Calculated properties

At the rev-vdW-DF2 level, Ni(tmeda)Cl2 adsorbed on Al/Ni-terminated NiAl(110) (tmeda: tetramethylethylenediamine) shows a vibrational zero-point energy change accompanying adsorption of -0.03 eV, a Bader net charge Q$_{ads}$ of -0.66 e, a ΔΦ upon adsorption (1 adsorbate per 1.64 nm²) of -1.48 eV and a maximum harmonic vibrational wavenumber of the adsorbate of 3055 cm⁻¹.
According to r2SCAN meta-GGA, substitutional Ni on Al sites at the (101)[010] symmetric tilt grain boundary of θ-phase CuAl$_{2}$ (substituting for Al 3.5 Å from the boundary plane, one solute atom per 0.92 nm²) (remark: not checked against measurements; a lower structure of the clean boundary exists) has an impurity segregation energy with respect to a substitutional lattice site in bulk CuAl$_{2}$ (negative if bound) of -0.12 eV.